{"compound": "monoclinic AlSc3GaN5", "space_group": "Cm, monoclinic", "method": "MS2", "volume [Å³/atom]": 10.5}